Calculated properties

| compound | space group | case | lab value | functional | remark | IP [eV] |
|---|---|---|---|---|---|---|
| CdS | P63mc | (10-10) surface, 10.9 Å film | CdS (phase not stated): ionisation energy = 7.26 eV (photothreshold) | WC | - | 5.89 |
| (110)-oriented MgO surface | Fm-3m | d_slab = 18.0 Å | MgO (Fm-3m): ionisation energy = 6.7 eV (MIES) | DFT-LDA | - | 4.60 |
| BaSnS2 | P21/c | (010) surface, 18.7 Å film | - | DFT (PBE) | - | 3.92 |
| (110)-oriented ordered PbSe0.5Te0.5 surface | Pmc21 | d_slab = 15.9 Å | - | DFT (PBE) | - | 4.48 |
| AgPS3 | C2/m | (010) surface, 13.5 Å film | - | DFT (PBEsol) | - | 5.43 |
| galena (PbS) | Fm-3m | (001) surface plane, d_slab = 8.9 Å | PbS (Fm-3m): ionisation energy = 5 eV (photoemission threshold) | WC | - | 4.36 |
| (010)-oriented ordered K0.6Na0.4Cl surface | Immm | d_slab = 9.1 Å | - | DFT (PBEsol) | - | 6.32 |
| LiBC | P63/mmc | (11-20) surface, 4.1 Å film | - | r2SCAN meta-GGA | - | 3.87 |
| (11-20)-oriented CdPbTe2 surface | R-3m | d_slab = 6.6 Å | - | DFT (PBEsol) | - | 4.60 |
| AsSbBrCl2I3 | - | sheet | - | MS2 | doubtful | 6.99 |
| CdZnS2 | R3m | (11-20) surface, 6.0 Å film | - | DFT-LDA | - | 6.23 |
| (001)-oriented RbF surface | Fm-3m | d_slab = 8.2 Å | - | HSE06@PBE | - | 7.45 |
| In3PAsSb | Cm | (010) surface, 8.7 Å film | - | HSE06 hybrid DFT | - | 5.27 |
| Sb2Se2Te | R-3m | two-dimensional crystal, layer count 1 | - | r²SCAN+D4 | - | 5.62 |
| Sb2Te3 | R-3m | sheet, 3 layers | - | PBE+D3(BJ) | - | 4.56 |
| (100)-oriented orthorhombic ZrSrO3 surface | Pnma | d_slab = 11.6 Å | - | r2SCAN meta-GGA | - | 6.13 |
| (11-20)-oriented ordered ZnS0.8Se0.2 surface | R3m | d_slab = 3.9 Å | - | PW91 | - | 6.22 |
| ZnSiN2 | R3m | (11-20) surface, 7.7 Å film | - | HSE06@PBE | - | 6.49 |
| YOCl | P4/nmm | (101) surface, 13.2 Å film | - | DFT (PBE) | - | 6.15 |
| CuTe2Cl | P21/c | two-dimensional crystal, 2L | - | DFT-LDA | - | 5.32 |
| (001)-oriented ReNaO4 surface | I41/a | d_slab = 5.8 Å | - | optB88-vdW | - | 8.32 |
| Al8Te2Se3S3 | Cm | two-dimensional crystal, 2L | - | DFT-LDA | doubtful | 5.42 |
| (11-20)-oriented ordered Mg0.5Zn0.5Se surface | P3m1 | d_slab = 8.2 Å | - | DFT (PBEsol) | - | 6.06 |
| (0001)-oriented beta-Ge3N4 surface | P63/m | d_slab = 7.8 Å | - | DFT (PBE) | - | 5.94 |
| CrOCl | - | point defect Se_{Cl} in a sheet, 25% Se substitution | - | r2SCAN meta-GGA | doubtful | 5.80 |
| (110)-oriented ordered Sc0.5Al0.5N surface | P4/mmm | d_slab = 8.6 Å | - | DFT (PBEsol) | - | 3.67 |
| wurtzite CdSe | P63mc | (10-10) surface, 7.6 Å film | CdSe (wurtzite, P63mc): ionisation energy = 6.5 eV | DFT (PBE) | - | 5.71 |
| Ga5AlSe6 | - | two-dimensional crystal | - | LAK | doubtful | 6.09 |
| (110)-oriented SnZrS4 surface | Imma | d_slab = 5.1 Å | - | optB88-vdW | - | 6.17 |
| (0001)-oriented alpha-quartz SiO2 surface | - | d_slab = 5.5 Å | SiO2 (amorphous): ionisation energy = 9.4 eV | DFT (PBE) | - | 8.26 |
| (010)-oriented LiNaH4N2 surface | Fdd2 | d_slab = 8.4 Å | - | DFT (PBE) | - | 3.90 |
| (010)-oriented β-PtI2 surface | - | d_slab = 8.5 Å | - | DFT (PBE) | - | 5.47 |